unpassivated Si(100) surface, p(2×2) reconstruction with buckled dimers, etch step CHF3(g) → CHF2 (on 1 Si) + F (on 1 Si) (CHF3 breaking its C-F bond), 1.18 nm² supercell; rev-vdW-DF2//r2SCAN+rVV10 (remark: not checked against measurements); adsorption energy before reaction (negative if bound): -0.23 eV; reaction energy with the separated reactants as the zero of energy: -2.50 eV